Calculated properties

crystal & space group & case & functional & remark & result \\
\hline
water-induced B-N bond scission in the B(NH2)2-NHB(NH2)2 model cluster for boron nitride, aqueous phase & - & 3 further explicit waters, in pure water, associative path & ωB97M-V/C-PCM//B3LYP-D4 & this method missed its lab check & Gibbs energy barrier at 25 °C (largest rise from the reactants or any minimum reached first) 107.8 kJ/mol; log10 of the Eyring rate per bond in s⁻¹ (25 °C, in pure water) -6.1 \\
hexagonal La2O3 & P-3m1 & Co on La's site, net spin 4 μB at charge 0 and 3 μB at charge -1 & DD-r2SCAN & the host also self-traps holes; such values missed their lab check & vertical emission energy if radiative (hole capture at charge -1) 1.21 eV; vertical photoionization energy (hole release from charge 0) 3.86 eV \\
zircon-type HfSiO4 & - & pair made of the O vacancy and a Si-on-Hf antisite (V_O–Si_Hf), charge -1, spin 1/2, about C1 symmetry, nucleus: Si with 3 O at 1.74 to 1.76 Å, part of the defect and with the most spin & PBEsol on HSE06 geometries & the isotropic part lacks core polarization & isotropic ²⁹Si hyperfine coupling a -2270 MHz; axial ²⁹Si hyperfine coupling b (A∥ = a + 2b) -43.4 MHz \\
amorphous In-Ga-Zn oxide (In:Ga:Zn = 2:1:1) & - & In atom (neighbours O at 2.09, 2.10, 2.10, 2.14 and 2.17 Å; nearest metal Zn at 3.02 Å; 4.47 Å from the defect) at an O vacancy holding one H (charge 0; as H on metal; the missing O was bonded to 1 In, 1 Ga and 1 Zn; nearest metals Ga at 1.7 Å, Zn at 1.9 Å, In at 2.5 Å, In at 3.7 Å and In at 3.9 Å) & LAK on r2SCAN geometries & not checked against measurements; a learned potential made the glass; it may ionize in a larger cell; the isotropic part lacks core polarization; this form is never the stable one in HSE06 & isotropic ¹¹⁵In hyperfine coupling 44.0 MHz; principal ¹¹⁵In hyperfine value (smallest in size) 41.8 MHz; principal ¹¹⁵In hyperfine value (middle in size) 42.1 MHz; principal ¹¹⁵In hyperfine value (largest in size) 48.2 MHz \\
alpha-Al2O3 & R-3c & pair made of the Al vacancy and a C-for-Al substitution (V_Al–C_Al), charge +2, spin 2, about C1 symmetry, nucleus: O with 4 Al at 1.87 to 2.00 Å, 9.22 Å from the atom with the most spin & PBEsol on HSE06 geometries & the ground state is unsure & isotropic ¹⁷O hyperfine coupling a -4.67 MHz; axial ¹⁷O hyperfine coupling b (A∥ = a + 2b) -6.34 MHz; quadrupole coupling eQVzz/h of ¹⁷O 3.01 MHz; net spin on the atom (in its Voronoi cell) 0.160 electrons \\
amorphous In-Zn oxide (In:Zn = 1:3) & - & O atom (bonded to 3 In and 1 Zn; 3.94 Å from the defect) at interstitial H (charge +1; as a hydroxyl; nearest metals Zn at 2.3 Å, Zn at 2.5 Å, Zn at 2.5 Å, Zn at 2.5 Å and In at 2.6 Å) & HSE06 on r2SCAN geometries & such values missed their lab check; a learned potential made the glass & quadrupole coupling C_Q of ¹⁷O -2.36 MHz \\
second intermediate in the aqueous cleavage of the Si-N bond of Si(NHSiH3)(NH2)2-NH2 (a cluster model of silicon nitride) by HF with HCl & - & 3 further explicit waters, etchant at 1 mol/L, its parts already together, associative path; at this point: adduct & ωB97M-V/SMD//B3LYP-D4 & - & Si-N Wiberg bond order (bond to the leaving group) 0.88; intrinsic atomic orbital charge on the central Si 1.74 e; intrinsic atomic orbital charge on the leaving N -1.03 e; Si-O Wiberg bond order (new bond) 0.43 \\
zinc-blende GaAs & F-43m & Se on As's site next to a vacancy of Ga, charge 0, spin 1, about Cs symmetry, nucleus: As with 4 Ga at 2.45 to 2.47 Å, 4.06 Å from the atom with the most spin, mean of 2 alike & DD-PBE0 on HSE06 geometries & the ground state is unsure; the isotropic part lacks core polarization & isotropic ⁷⁵As hyperfine coupling a 5.54 MHz; axial ⁷⁵As hyperfine coupling b (A∥ = a + 2b) 8.44 MHz \\
the reaction AlH3(N(CH3)3)* → AlH3* + N(CH3)3* on Al-terminated RuAl(100) precovered with 22.3 Ru per nm² & - & 1.07 nm² cell & harmonic transition-state theory on RPBE//rev-vdW-DF2 & the layer has a lower arrangement that the search missed; the program warned about an electronic state; the layer is metastable; may be too fast, as any rise to the separated fragments isn't counted & log10 of the reaction probability per collision from the gas (300 °C) 0.0 \\
NiSi2 & Fm-3m & pair made of the Si vacancy and an interstitial N atom (V_Si–N_i), in a hole beside the vacant site & r2SCAN meta-GGA & the real crystal may never be dilute in its defects & relaxation volume (192-site supercell) 2.4 Å³; distance from the defect atom to the nearest Si atom 1.74 Å; distance from the N defect atom to the center of the vacant site 2.28 Å; Bader charge of the N defect atom -2.26 e \\
*CH3CH2I → *CH2CH2I + *H on Ru(0001) predosed with oxygen to 9.8 atoms nm⁻² & - & 1.02 nm² cell & rev-vdW-DF2 & this method missed its lab check on clean surfaces' barriers; the barrier may be too high, as the path starts above the reactants' lowest state & activation barrier from the adsorbed reactant 1.23 eV; reverse activation barrier from the separately adsorbed products 0.54 eV \\
Ni & Fm-3m & isolated 1.73 nm thick (100) slab, 10 atomic layers, 300 K, current along [011] & DFT (PBEsol) & not checked against measurements; a lower magnetic state may have been missed & ballistic conductance per width (Fermi level shifted by -0.2 eV) 34.5 G₀/nm; ballistic conductance per width (Fermi level shifted by -0.1 eV) 34.9 G₀/nm; ballistic conductance per width (Fermi level shifted by +0.1 eV) 35.6 G₀/nm; ballistic conductance per width (Fermi level shifted by +0.2 eV) 30.6 G₀/nm \\
cubic Y2O3 & Ia-3 & Cu-for-Y substitution (Cu_Y), on the Y site with 6 O neighbours at a mean 2.28 Å, net spin 2 μB at charge +2 and 1 μB at charge +1 & r2SCAN meta-GGA & the same atoms are lower as another defect; the spin is unsure; one charge would lose its carrier to a band; the host itself traps this carrier about as well; this method missed its lab check & transition level above valence band (+2/+1) -0.23 eV; transition level below conduction band (+2/+1) 4.91 eV \\
hexagonal InN & - & Ag-for-In substitution (Ag_In) & DD-RSH-CAM & this method missed its lab check & highest stable charge 2 e; lowest stable charge 0.00 e \\
zircon (ZrSiO4) & - & pair made of a N-for-O substitution and a La-for-Zr substitution (N_O–La_Zr), charge 0, spin 1, about Cs symmetry, nucleus: Si with 3 O at 1.58 to 1.60 Å and 1 N at 1.79 Å, 1.79 Å from the atom with the most spin & r2SCAN on HSE06 geometries & the ground state is unsure; the isotropic part lacks core polarization & isotropic ²⁹Si hyperfine coupling a 26.7 MHz; axial ²⁹Si hyperfine coupling b (A∥ = a + 2b) -0.14 MHz \\
amorphous mixed oxide of indium, gallium and zinc in the atomic proportions 2:3:1 & - & O atom (bonded to 2 In and 2 Zn at 2.03 to 2.16 Å), defect-free, quenched sample 7 & r2SCAN meta-GGA & such values missed their lab check; a learned potential made the glass & quadrupole coupling C_Q of ¹⁷O 3.07 MHz; field-gradient asymmetry η 0.85 \\